[r2SCAN with HSE06 band edges] Li2CdSiS4 [Pmn2_1, no. 31], P substituting for Si (P_Si): emission width at 300 K (hole capture at charge -1) = 0.68 eV
[r2SCAN with HSE06 band edges] GaAs, As-on-Ga antisite (As_Ga): emission width at 300 K (hole capture at charge 0) = 0.23 eV
[HSE06] 2H-MoS2, N interstitial (N_i): emission width at 300 K (hole capture at charge -1) = 0.17 eV
[r2SCAN with HSE06 band edges] ordered Hf0.75Zr0.25O2 [I-42m, no. 121], Al substituting for Zr (Al_Zr): emission width at 300 K (electron capture at charge 0) = 0.84 eV
[r2SCAN with HSE06 band edges] pyrochlore Lu2Sn2O7, interstitial Sn (Sn_i) (remark: further charges may be stable): emission width at 300 K (electron capture at charge +3) = 0.70 eV
[r2SCAN with HSE06 band edges] Sr2InTaO6 [P2_1/c, no. 14], La substituting for Sr (La_Sr): emission width at 300 K (hole capture at charge 0) = 0.68 eV
[r2SCAN with HSE06 band edges] Cu2ZnSiSe2S2 [C2], S vacancy (remark: further charges may be stable): emission width at 300 K (hole capture at charge -1) = 0.26 eV
[r2SCAN with HSE06 band edges] Sr2(CN2)Cl2 [C2/m, no. 12], N-on-Cl antisite (N_Cl) (remark: further charges may be stable): emission width at 300 K (electron capture at charge 0) = 0.63 eV